Simulation summary

Crystal  Case  Theory  Remark  Result
Σ17 (334)[1-10] symmetric tilt grain boundary in CsCl-type IrAl  -  PBEsol + spin-orbit coupling + Landauer transport  the same calculation in r2SCAN missed its lab check on pure metals' clean boundaries; may not be converged  area-specific resistance 9.48 fΩ m²; electron reflection coefficient R (mean) 74.4 %; Landauer G/A 0.07850 ×10¹⁵ S/m²
Al(CH$_3$CH(CH$_2$)CH$_3$)(CH$_3$) on the Al-terminated Al$_3$Ta(110) surface  -  rev-vdW-DF2  this method missed its lab check  formation energy relative to Al(s), CH$_4$(g) and H$_2$(g) 2.46 eV
a-TiO$_2$ (4.1 OH/nm²)  reaction HfI4 → HfI3* + I*, 1.46 nm² supercell  optB88-vdW//r²SCAN+rVV10  r2SCAN+rVV10 missed its lab check on barriers; one patch of a glass that a learned potential made  E$_a$ from the adsorbed state 0.77 eV; energy of the transition state with respect to the separated reactants -1.33 eV
vapor-phase Fe(CO)$_3$(OH$_2$) splitting into neutral Fe(CO)$_3$ and H$_2$O fragments  -  B2GP-PLYP-D3(BJ)//ωB97X-D3(BJ)  not checked against measurements; spin-contaminated  energy required to break the bond at T = 0 K 0.31 eV
gaseous TiCl2(NEt2)  name: dichloro(diethylamido)titanium  ωB97X-D3(BJ)  -  zero-point vibrational energy 3.877 eV
am-InGaZnO$_4$  O atom (neighbours Ga at 1.86 Å (which has 4 O), Zn at 1.97 Å (3 O), In at 2.06 Å (5 O); 2.23 Å from the defect) at an O vacancy (charge 0; the missing O was bonded to 2 Ga and 1 Zn; nearest metals In at 2.1 Å, Zn at 2.1 Å, Ga at 2.2 Å, Ga at 2.9 Å and In at 3.2 Å)  LAK with a full core hole on r²SCAN geometries  such values missed their lab check; a learned potential made the glass  O K-edge XAS onset shift vs. the same atom in the defect-free structure 0.12 eV; centre-of-gravity shift of the O K-edge absorption spectrum with respect to the same atom in the defect-free cell -0.29 eV
bare Cu(111)  surface Cu atom (bonded to 9 Cu, and to Br of the adsorbate; level with the adsorbate-free surface's top heavy atom; one of 6 alike) beside reacted Br2 (split into 2 × Br (on Cu)), coverage 1.14 per nm²  r²SCAN+rVV10  other products may be lower  lower end of the Cu–Cu bond-length range 2.49 angstrom; longest Cu–Cu bond length 2.59 angstrom; bond length between surface Cu and adsorbate Br 2.49 angstrom
gas-phase dissociative ionization e⁻ + GaMe(OiPr) → Ga(OiPr)⁺ + CH3 + 2 e⁻  -  CCSD(T)//ωB97X-D3(BJ)  not checked against measurements  E$_{th}$ (thermochemical, 0 K) 9.82 eV